According to DFT (r2SCAN), trigonal Sc2CF2 [P-3m1] has an electronic contribution to the dielectric constant of 6.41, a min. optical phonon freq. of 183 cm-1, a highest phonon frequency at Γ with the non-analytical term correction of 707 cm-1, a greatest of the three principal refractive indices of 2.82 and a largest principal Born effective charge of Sc of 4.14 e. At the hybrid DFT (HSE06) level, rhombohedral Li4(CN2)F2 [R-3m] shows an electronic contribution to the dielectric constant of 2.22, a frequency of the lowest-lying optic mode at the zone centre of 118 cm-1 and a highest phonon frequency at Γ with the non-analytical term correction of 2259 cm-1. According to DFT (r2SCAN), rutile (titania) has an electronic contribution to the dielectric constant of 7.00, a min. optical phonon freq. of 75 cm-1, a highest phonon frequency at Γ with the non-analytical term correction of 811 cm-1, a greatest of the three principal refractive indices of 2.80 and a largest principal Born effective charge of Ti of 7.48 e. In the lab, it shows an electronic permittivity of 7.37 (rutile, weighted mean over directions). At the hybrid DFT (HSE06) level, orthorhombic BiCdO2Br [Cmcm] shows an electronic contribution to the dielectric constant of 4.75, a frequency of the lowest-lying optic mode at the zone centre of -47 cm-1 and a highest phonon frequency at Γ with the non-analytical term correction of 597 cm-1. According to hybrid DFT (HSE06), triclinic Rb2Pd(CN)4 [P-1] has an electronic contribution to the dielectric constant of 2.09, a frequency of the lowest-lying optic mode at the zone centre of 40 cm-1 and a highest phonon frequency at Γ with the non-analytical term correction of 2260 cm-1. According to DFT (r2SCAN), orthorhombic KTaP2O6(P2O7) [P212121] has an electronic contribution to the dielectric constant of 2.73, a frequency of the lowest-lying optic mode at the zone centre of 32 cm-1, a highest phonon frequency at Γ with the non-analytical term correction of 1353 cm-1 and an average frequency of the IR-active modes of 217 cm-1. At the DFT (r2SCAN) level, LiBF4 [I41/amd] shows an electronic contribution to the dielectric constant of 1.89, a frequency of the lowest-lying optic mode at the zone centre of 62 cm-1, a highest phonon frequency at Γ with the non-analytical term correction of 1215 cm-1 and a frequency of Li vibrating in phase with its periodic images of 232 cm-1. According to DFT (r2SCAN), senarmontite (antimony(III) oxide) has an electronic contribution to the dielectric constant of 4.41. According to DFT (r2SCAN), ScTa3N6 [R-3] has an electronic contribution to the dielectric constant of 9.67, a min. optical phonon freq. of 101 cm-1, a highest phonon frequency at Γ with the non-analytical term correction of 824 cm-1, a greatest of the three principal refractive indices of 3.19 and a largest principal Born effective charge of Sc of 6.04 e. According to DFT (r2SCAN), CsVO3 [Pbcm] has an electronic contribution to the dielectric constant of 3.08, a min. optical phonon freq. of 35 cm-1, a greatest of the three principal refractive indices of 1.80 and a largest principal Born effective charge of V of 4.50 e. According to DFT (r2SCAN), orthorhombic HeAs2Se3 [Pmn21] has an electronic contribution to the dielectric constant of 6.82. At the DFT (r2SCAN) level, orthorhombic rubidium hafnium fluoride RbHfF5 [P212121] shows an electronic contribution to the dielectric constant of 2.09, a frequency of the lowest-lying optic mode at the zone centre of 22 cm-1 and a highest phonon frequency at Γ with the non-analytical term correction of 625 cm-1.